- GeSnS2Se2 [Cm, #8]: rVV10 formation energy per atom -0.3 eV per atom
- Y2AgGe [Amm2, #38]: PET-OMAD-S (machine-learned potential) bulk elastic modulus 75 GPa
- Sr2Ca2As2S [I4/mmm, #139]: PBEsol bulk elastic modulus 44 GPa
- NaAgTe [Cmme]: PBEsol+D3(BJ) (remark: doubtful: it relaxed to a cell whose proportions differ from the given one's by over 8%) formation energy per atom -0.2 eV per atom
- monteponite (cadmium(II) oxide), biaxially strained by +2.4% in the (001) plane: BLYP electronic DOS in a window of about ±0.2 eV centered on the Fermi energy 0.232 states/eV per atom, avg. Fermi velocity vF 2.104 10⁵ m/s, strain energy 8.049 meV atom⁻¹, average in-plane stress (σxx + σyy)/2 (tensile > 0) 3.473 GPa
- AGSe [P42/m, #84], constrained to the AuGaSe2 lattice: DD-PBE0 calculated direct band gap 3.938 eV; vs observed: unstrained AgGaSe2 (chalcopyrite, I-42d): band gap = 1.85 eV
- MgHf3N [Pm-3m, #221]: mBEEF electronic DOS in a window of about ±0.2 eV centered on the Fermi energy 0.497 states/eV per atom
- K4H3F [I4/mmm, #139], at 3 GPa: HSE06 calculated direct band gap 4.823 eV
- B4AlSb3As2 [Imm2, #44], ε_[001] = +1.5%, uniaxial: PBEsol electronic DOS in a window of about ±0.2 eV centered on the Fermi energy 0.099 states/eV per atom, strain energy 1.599 meV atom⁻¹, σ_uniaxial (tensile > 0) 1.937 GPa
- Sr3CaS3O [P4/mmm]: MACE-MPA-0 (machine-learned potential) bulk elastic modulus 53 GPa
- Cu3Au-type MnPt3, +1.6% (110) biaxial strain, out-of-plane dimension fixed: r2SCAN+rVV10 magnetization M 1.2 Bohr magnetons per atom; vs observed: unstrained MnPt3 (Cu3Au type, Pm-3m): saturation moment per atom = 1.03 μB (77 K)
- Li2Mg2AsP [P-4m2, #115], SL with (m, n) = (1, 1): PBEsol formation energy per atom -0.7 eV per atom